Simulation summary

| Formula | Case | Functional | Remark | Result |
|---|---|---|---|---|
| O₂Si≡Si• centre near the SiO₂/Si(001) interface, model 2 | 0.9 Å into the amorphous SiO2 from interface 1, total charge 0, reaction: Si-H + H2O → Si-OH + H2 | r2SCAN+rVV10 | one path at one site in one model; not checked against measurements | E_a,fwd 1.45 eV |
| gas-phase reaction SeBr → Se + Br | - | a collision-limit estimate on r2SCAN-D4//PBE0-D3(BJ) | not checked against measurements | maximum possible log10 k∞ at 200 °C, k∞ in s⁻¹ -11.7; maximum possible log10 k∞ at 300 °C, k∞ in s⁻¹ -7.1; maximum possible log10 k∞ at 400 °C, k∞ in s⁻¹ -3.8 |
| gallium nitride | Ga-site Au (Au(Ga)) | hybrid DFT (HSE06) | spin-orbit coupling matters here, and is left out; less sure for a partly filled d or f shell; the host's gap may be too narrow | trap level E_t − E_v (+1/0) 0.83 eV; trap depth E_c − E_t (+1/0) 2.38 eV; trap level E_t − E_v (0/-1) 1.55 eV; trap depth E_c − E_t (0/-1) 1.67 eV; trap level E_t − E_v (-1/-2) 2.20 eV; trap depth E_c − E_t (-1/-2) 1.01 eV |
| SiBCN glass (H atomic fraction 8%, model stoichiometry Si₂₈B₂₄N₅₄C₈H₁₀) | one CO molecule, bottleneck in one cell, ring of 7 Si + 2 B + 9 N, center 1.65 Å from the closest atom of the pristine glass, closest contact d(C–H) = 1.93 Å | PBE0-D3(BJ) on r2SCAN+rVV10 geometries | not checked against measurements; the glass is a bond-switching model; for the intact gas, which may also react with the glass | bottleneck energy of the easiest permeation path through the glass, relative to the permeant in vacuum 0.53 eV; overall diffusion barrier along the optimal minimum-energy path (MEP) through the glass, referenced to the lowest-energy site 0.99 eV |
| Si(110), H-capped at every top Si atom, with Cl in place of 7.2 H per nm² | lateral cell area of 1.25 nm² | r2SCAN+rVV10 | this method missed its lab check on level shifts | highest occupied state of the slab's upper half relative to the vacuum level -5.87 eV; CBM of the slab's upper half vs. vacuum -4.70 eV |
| gas-phase reaction W((CH3)3CN)2(N(CH3)2)2 → W((CH3)3CN)2(CH3NCH2) + HN(CH3)2 | - | transition-state theory on ωB97M-V//PBE0-D3(BJ) with Lindemann falloff | this method missed its lab check on main-group rates; the saddle lies below the separated products; a species has a lower, rearranged form | common logarithm of an upper bound to k in s⁻¹ at 300 °C, N₂ bath gas at 100 Pa -5.3 |
| bare Ru(0001) surface | reaction Hf(MeCp)2Me(OMe) → Hf(MeCp)2(OMe)* + Me* (Hf(MeCp)2Me(OMe) = methoxo(methyl)bis(methylcyclopentadienyl)hafnium) at a full inhibitor layer of ethanol (bound by EtOH → C2H5O* + ½ H2; 5.7 per nm²), supercell area 1.57 nm², p_gas = 10 Pa | transition-state theory on optB88-vdW//r2SCAN+rVV10 | not checked against measurements; an unconfirmed saddle; the inhibitors move aside, over an unknown barrier; with estimated vibrations | log10 of the rate constant from the adsorbed state in s⁻¹ at 250 °C -12.4 |
| clean C54-TiSi₂(001) slab | N atom (in N2; bonded to N, and to Ti of the surface) of reacted N2O (split into N2 (on Ti) and O (on Si and Ti)), θ = 0.64 nm⁻² | PBEsol ΔSCF on r2SCAN+rVV10 geometries | its lab check passed, but had no case like this; the thin slab distorts; the surface is metastable, as it has a lower form; other products may be lower | binding energy of the N 1s photoemission line (zero at the Fermi level, calibrated using one measured line) 399.97 eV |